1. reaction Mo(N(CH3)2)4* → Mo(N(CH3)2)3* + N(CH3)2* on Si-terminated tetragonal MoSi2(112) precovered with 3.6 N(CH3)2 per nm², surface cell area 1.65 nm²: r²SCAN+rVV10//rev-vdW-DF2 (remark: the same calculation in rev-vdW-DF2 missed its lab check on clean surfaces' barriers; DFT didn't follow the whole path) activation barrier from the adsorbed reactant 1.75 eV, energy of the transition state relative to the gas-phase reactant 0.94 eV
2. the reaction CH3CHCHC* → CH2CHCHC* + H* on Rh(211): r²SCAN+rVV10//rev-vdW-DF2 (remark: the same calculation in rev-vdW-DF2 missed its lab check; the slab's lower magnetic state isn't used) activation barrier from the adsorbed reactant 0.24 eV
3. splitting of CH3N(CH)CH* into co-products CH3NCH* and CH* on the (110) face of molybdenum: optB88-vdW//rev-vdW-DF2 (remark: the same calculation in rev-vdW-DF2 missed its lab check) activation barrier from the adsorbed reactant 0.65 eV
4. CHCHCHCO(ads) → CHCHCHC(ads) + O(ads) on the Cu(111) surface: optB88-vdW//rev-vdW-DF2 (remark: the same calculation in rev-vdW-DF2 missed its lab check) activation barrier from the adsorbed reactant 1.50 eV
5. surface reaction AlH(ads) → Al(ads) + H(ads) on Co(0001): optB88-vdW//rev-vdW-DF2 (remark: the same calculation in rev-vdW-DF2 missed its lab check; the saddle is mainly another motion than the bond's breaking) activation barrier from the adsorbed reactant 0.67 eV
6. CH3CH2CH2_ads → CH3CHCH2_ads + H_ads on aluminum-terminated RuAl(100): r²SCAN+rVV10//rev-vdW-DF2 (remark: the same calculation in rev-vdW-DF2 missed its lab check) activation barrier from the adsorbed reactant 1.13 eV
7. surface reaction CH2CHCH2(ads) → CH2CHCH(ads) + H(ads) on Co/Si-terminated CoSi(100) with 13.7 Si adatoms per nm², surface cell area 1.17 nm²: rev-vdW-DF2 (remark: this method missed its lab check on clean surfaces' barriers; the surface itself rearranges; the layer rearranges into a higher form than its reference, and a lower one may exist; the barrier may be far too high, as the path may not begin at the reactant's lowest pose) activation barrier from the adsorbed reactant 2.07 eV
8. the reaction Al(CH3)3* → Al(CH3)2* + CH3* on Al-terminated θ-CuAl2(001) precovered with 8.2 Cl per nm², 1.46 nm² cell: rev-vdW-DF2 (remark: this method missed its lab check on clean surfaces' barriers; the surface itself rearranges; the layer rearranges into a higher form than its reference, and a lower one may exist) activation barrier from the adsorbed reactant 0.67 eV
9. elementary step RuCl2(CO)* → RuCl2* + CO* on the Ru/Si-terminated (110) surface of RuSi in the CsCl structure type: rev-vdW-DF2 (remark: this method missed its lab check) activation barrier from the adsorbed reactant 0.99 eV
10. CH3CCH3(ads) → CH3CCH2(ads) + H(ads) on Al-terminated γ-TiAl(110): r²SCAN+rVV10//rev-vdW-DF2 (remark: the same calculation in rev-vdW-DF2 missed its lab check; the slab's lower magnetic state isn't used) activation barrier from the adsorbed reactant 0.88 eV
11. the reaction WOF* → WF* + O* on Si-terminated tetragonal WSi2(112): rev-vdW-DF2 (remark: this method missed its lab check) activation barrier from the adsorbed reactant 1.26 eV
12. dissociation of adsorbed CpH into adsorbed Cp and H on the Si-terminated NbSi2(10-12) surface: rev-vdW-DF2 (remark: this method missed its lab check; the surface itself rearranges) activation barrier from the adsorbed reactant 1.00 eV, energy of the transition state relative to the gas-phase reactant -0.39 eV